Compound	Symmetry	Case	Theory	Calculated band gap [eV]
ordered Ge₀.₂₅Si₀.₇₅	P2/m	(010) plane strained biaxially by -1.5%	M11-L	0.65